[HSE06 hybrid DFT] LiNbO3 (P21/c), -1.5% uniaxial strain along [100]: calculated electronic band gap = 4.9 eV; vs measured: unstrained LiNbO3 (trigonal, R3c): band gap 4.0 eV
[DFT (PBE)] Cs2AuCl4 (I4/mmm, no. 139): calculated electronic band gap = 0.0 eV
[optB88-vdW] Rb2K3Cl5 (C2/m, no. 12), +2.4% biaxial strain in the (010) plane: calculated electronic band gap = 4.9 eV
[DFT (PBEsol)] As2S3, freestanding sheet, +2% uniaxial strain in its plane, at right angles to a shortest lattice vector: calculated electronic band gap = 1.9 eV
[HSE06 hybrid DFT] HfSnSeS3, freestanding sheet, +0.8% uniaxial strain in its plane, at right angles to a shortest lattice vector: calculated electronic band gap = 0.9 eV
[r2SCAN meta-GGA] TaWCo6 (Fm-3m, no. 225): calculated electronic band gap = 0.0 eV
[DFT-LDA] Ge4AlInN2 (P-6m2, no. 187): calculated electronic band gap = 0.0 eV
[HSE06@PBE] InAlPSb (Pmm2, no. 25), -1.2% uniaxial strain along [001]: calculated electronic band gap = 0.9 eV
[B3LYP] Sn9Si7 (Cm, no. 8), +3.6% biaxial strain in the (001) plane, other dimensions held: calculated electronic band gap = 0.5 eV
[DFT (PBE)] Cs3Cl2Br (Immm, no. 71): calculated electronic band gap = 4.5 eV
[rev-vdW-DF2] cubic perovskite PbTiO3: calculated electronic band gap = 1.6 eV
[GW (G0W0 from PBEsol)] 2H-GeC, at 4.5 GPa: calculated electronic band gap = 3.2 eV